Within AM05, WGeSi (I4mm) is found to have a DOS within ~0.2 eV of E_F of 0.165 states/eV per atom and an average electron speed at the Fermi level of 4.834 10⁵ m/s.

orthorhombic zinc silicon nitride (Pna21) was studied in PET-OMat-S (machine-learned potential), where its volume equals 10.6 Å3/atom.

Pb2HfTiO6 (Pmm2) was studied in DFT (PBEsol), where its volume equals 13.4 Å3/atom.

Within PBE+D3(BJ), ScSbSe2Te (R3m) is found to have a volume of 26.2 Å3/atom.

Within DFT (PBE), the (001) surface of LiH (Fm-3m) (22.1 Å film) is found to have a surface energy per unit area of 0.32 J m⁻².

Within rVV10, a freestanding sheet of WSeTe (P63mc) (2 layers) is found to have a nearest-neighbor distance averaged over all atoms of 2.645 Å, a distance between the outermost atomic planes of 10.40 Å and a mean interlayer distance of 6.869 Å.

Within PET-OMat-S (machine-learned potential), Mo2Co2Ni (I4/mmm) is found to have a volume of 12.8 Å3/atom.

The (10-10) surface of SiSn (P63mc) (11.0 Å film, hydrogen-capped) was studied in DFT (r2SCAN), where its VBM depth below vacuum equals 4.59 eV.

Within DFT (r2SCAN), B replacing C (site 2 of 2) in Si2CGe (P3m1) (1 in 8) is found to have a ΔE_sub of -1.05 eV.

CsRbLiInCl6 (F-43m) was studied in DFT (PBEsol), where its bulk modulus B equals 24 GPa.

Within DFT (r2SCAN), Sn5SiC6 (P31m) is found to have a volume of 14.9 Å3/atom.

Within revPBE, a film with its surfaces parallel to the (111) planes of copper (Cu) (about 10 Å thick, with Pd for the outermost Cu) is found to have a DOS within ~0.2 eV of E_F of 0.399 states/eV per atom.